Computed values

bare W(110) surface, tricarbonyl(trimethylenemethane)ruthenium adsorbed on a full inhibitor layer of butanal (bound by butanal → C4H7O* + ½ H2; 4.0 per nm²), 1.48 nm² supercell / optB88-vdW//r2SCAN+rVV10 (remark: not checked against measurements) / E_ads of the molecule (negative = bound): -0.54 eV
bare Cu(111) surface, tricarbonyl(2,3-dimethylbutadiene)ruthenium adsorbed on a full inhibitor layer of butylphosphonic acid (bound by BuPO3H2 → PC4H10O3* + ½ H2; 5.4 per nm²), 1.48 nm² supercell / rev-vdW-DF2//r2SCAN+rVV10 (remark: not checked against measurements) / E_ads of the molecule (negative = bound): -0.39 eV
a-HfO2 with an OH site density of 6.7 sites/nm², dichlorobis(cyclopentadienyl)hafnium adsorbed on a full inhibitor layer of (dimethylamino)trimethylsilane (bound by SiMe3(NMe2) + H* → SiC3H9* + C2H7N; 2.5 per nm²), less one molecule per cell,, 1.19 nm² supercell / optB88-vdW//r2SCAN+rVV10 (remark: not checked against measurements; one patch of a glass that a learned potential made) / E_ads of the molecule (negative = bound): -1.31 eV
bare Ru(0001), RuO4 adsorbed on a full inhibitor layer of aniline (bound by aniline → C6H6N* + ½ H2; 1.9 per nm²), less one molecule per cell,, 1.57 nm² cell / r2SCAN+rVV10 (remark: not checked against measurements) / E_ads of the molecule (negative = bound): -4.70 eV